Computed values

Q: What does HSE06 on r2SCAN+rVV10 geometries give for Nd/Al co-doped SrTiO<sub>3</sub> perovskite (3 Nd replacing Sr and 3 Al replacing Ti per 8 f.u.) (quasi-random site occupation (one cell), zero-stress geometry) (remark: not checked against measurements; the frozen 4f shell biases this method)?
A: The total energy relative to the perovskite end members (0.625 SrTiO<sub>3</sub> + 0.375 NdAlO<sub>3</sub>) is 87.7 meV per formula unit.